Computed values

Q: What does r2SCAN+rVV10 give for KHgAuSe2 in P2/c?
A: The electron effective mass along an axis tilted 2 degrees from [101] is 0.29 m₀, the electron effective mass along an axis tilted 3 degrees from [10−1] is 0.59 m₀ and the electron effective mass along b is 1.7 m₀.

Task: estimate the r²SCAN result for Ag₄Cu₂Y₃ in #12.
Answer: ε2^inter(3 eV) 7.2 and ε2^inter(5 eV) 4.3

Task: estimate the r²SCAN result for PdPt5As in P4/mmm.
Answer: unscreened Drude ħω_p 5.78 eV, lowest of the three principal unscreened plasma energies 5.65 eV, plasmonic quality factor −ε1/ε2 at 633 nm 0.35, fraction of incident sunlight absorbed by an opaque specimen 32 %, daylight transmittance of a 10 nm film 21 % and width of the hyperbolic region 0.00 eV

Q: What does r2SCAN+rVV10 give for Hf₃Rb₄S₁₄ in #15?
A: The number of 4p electrons per rubidium atom in filled states is 6.0, the occupied Rb 4p band center relative to the valence band maximum is -10.31 eV, the number of 5d electrons per hafnium atom in filled states is 2.8, the number of 3p electrons per sulfur atom in filled states is 4.5 and the occupied S 3p band center relative to the valence band maximum is -2.68 eV.

Task: estimate the r2SCAN+rVV10 result for LiBaUTe3 in Cmcm.
Answer: average volume per atom 33.4 A^3/atom

Task: estimate the r²SCAN result for AgRh₄Y in #216.
Answer: heat of formation -0.32 eV per atom

Task: estimate the r²SCAN result for NbZn3Ga3 in R-3m (remark: metallic, and in good metals electrons carry most of the heat).
Answer: B/G 1.61, longitudinal sound velocity vL 5.23 km/s, transverse speed of sound 3.05 km/s, Debye sound velocity vD 3.38 km/s, Debye temperature (ΘD) 393 K and glass limit of κ_lat 0.96 W/(m K)

Q: What does r2SCAN+U give for RhCuBi₂O₆ in #14?
A: The closest Cu–O contact distance is 1.96 Å, the closest Rh–O contact distance is 2.00 Å and the closest Bi–O contact distance is 2.26 Å.

Task: estimate the r²SCAN result for Sn-119 Mossbauer data on Heusler SnTiFe₂ in #225.
Answer: δIS (Sn, rel. to CaSnO₃ or SnO₂) 1.23 mm/s, quadrupole splitting (QS) at the Sn site -0.09 mm/s, principal EFG component Vzz at the Sn site 1.05 ×10²¹ V/m² and asymmetry parameter of the electric field gradient at Sn 0.00

Q: What does r2SCAN+U give for VPuRbCl₆ in #163?
A: The energy above the convex hull is 30 meV per atom and the density is 3.37 g cm⁻³.

Q: What does r2SCAN shifted to the HSE06 gap give for TcCs₃F₇ in #127?
A: The n(0) is 1.55, the ion-clamped dielectric constant is 2.40, the real part of the complex refractive index at 589 nm is 1.56, the long-wavelength birefringence is 0.006, the birefringence (λ = 589 nm) is 0.006 and the νd is 65.

Q: What does r²SCAN give for Rh₆CrSc in #123?
A: The scandium 3d density of states at the Fermi energy per eV per scandium atom is 0.34, the chromium 3d density of states at the Fermi energy per eV per chromium atom is 1.10 and the rhodium 4d density of states at the Fermi energy per eV per rhodium atom is 0.85.

Task: estimate the r²SCAN result for MgSc₃ in #71.
Answer: g(EF) 0.94 per eV per atom

Task: estimate the r²SCAN result for CaZnAsF in P4/nmm.
Answer: incompressibility 66 GPa

Task: estimate the r2SCAN+U result for NpTl₂O₄ in #139.
Answer: energy above the convex hull 0.0 meV per atom and density 9.01 g cm⁻³

Task: estimate the r²SCAN result for Rh₉Y₃Si₂Sb₃ in #189.
Answer: g(EF) 0.43 per eV per atom

Task: estimate the r²SCAN result for PtPdNi₄ in #47.
Answer: colour parameter L* 87, CIE a* 0.00, b* (CIELAB color) 2 and C* value in CIELAB color space 2

Task: estimate the r²SCAN result for PdPtTeO6 in P-31c.
Answer: incompressibility 147 GPa

Q: What does r2SCAN shifted to the HSE06 gap give for CuMgAs2O7 in P21/c?
A: The refractive index (589 nm, 46° from c) is 1.69, the refractive index at 589 nm for light polarized at 23° to a is 1.80 and the refractive index along the b axis at 589 nm is 1.80.

Q: What does r²SCAN give for MoO₈P₂ in #62?
A: The ΔE(VB1–VB2) is 0.00 eV.

Q: What does r2SCAN+rVV10 give for ytterbium(II) bromide in #61?
A: The heat of formation is -2.17 eV per atom.

Q: What does r2SCAN+rVV10 give for C4H12Cl4FeN in Pma2?
A: The energy above the convex hull is 70 meV per atom, the cohesive energy Ec is 3.81 eV per atom and the density is 1.65 g cm⁻³.

Q: What does r2SCAN+rVV10 give for LiNa₂I₃ in #71?
A: The ΔE(VB1–VB2) is 0.00 eV.

Task: estimate the r²SCAN result for GaIrTiMg in #216.
Answer: real permittivity ε′ at 633 nm -6.6 and imaginary part of the dielectric constant at a wavelength of 633 nm 22